First-principles data

r2SCAN+U+rVV10 predicts that cubic Rb4LiMn3Br12 [No. 229] has a magnetisation μ_0M of 0.28 T and a spin polarisation at the Fermi level of 100 %.